DFT results

Calculations on La₄Rh₂I [R-3m, rhombohedral] with r2SCAN+rVV10 yield a maximum ρλ over the transport axes of 39.0 ×10⁻¹⁶ Ω m².
With r2SCAN+U, we obtain for CuFeAtO6 [P42nm] a maximum ρλ over the transport axes of 156 ×10⁻¹⁶ Ω m².
Calculations on Sr₂Rh₃Bi₄ [Fmmm, orthorhombic] with r2SCAN+rVV10 yield a maximum ρλ over the transport axes of 66.4 ×10⁻¹⁶ Ω m² and a degree of spin polarization of the current of 40 %.
With r2SCAN meta-GGA, we obtain for Ca₂Ir₂Zn₃Ga [Cm, monoclinic] a maximum ρλ over the transport axes of 41.7 ×10⁻¹⁶ Ω m².
With r2SCAN+rVV10, we obtain for Bi9Sb [Cm] a maximum ρλ over the transport axes of 123 ×10⁻¹⁶ Ω m².
Calculations on Sr₂Ag₂Sn [C2/c, monoclinic] with r2SCAN meta-GGA yield a maximum ρλ over the transport axes of 129 ×10⁻¹⁶ Ω m².
With r2SCAN+rVV10, we obtain for AuSn3Te2 [I4/mmm] a maximum ρλ over the transport axes of 19.6 ×10⁻¹⁶ Ω m².
Calculations on Sc₄NbRu₅ [P4/mmm, tetragonal] with r2SCAN meta-GGA yield a maximum ρλ over the transport axes of 14.4 ×10⁻¹⁶ Ω m².
Calculations on VTeF2 [P2/c] with r2SCAN+U+rVV10 yield a maximum ρλ over the transport axes of 535 ×10⁻¹⁶ Ω m².
Calculations on BiFePtO₆ [P-31c, trigonal] with r2SCAN+U yield a maximum ρλ over the transport axes of 283 ×10⁻¹⁶ Ω m².
Calculations on Y₂ScCu₃ [P4/mmm, tetragonal] with r2SCAN meta-GGA yield a maximum ρλ over the transport axes of 15.4 ×10⁻¹⁶ Ω m².
Calculations on Cr₂ZrSe₄ [C2/m, monoclinic] with r2SCAN meta-GGA yield a maximum ρλ over the transport axes of 111 ×10⁻¹⁶ Ω m² and a degree of spin polarization of the current of 43 %.